crystal, space group, functional, remark, formation energy [eV per atom]
GaAlAg2Se4, Aem2, SevenNet-l3i5 (machine-learned potential), -, -0.49
AlTaZrC, P3m1, optB88-vdW, doubtful: it includes the strain energy of another functional's geometry, -0.65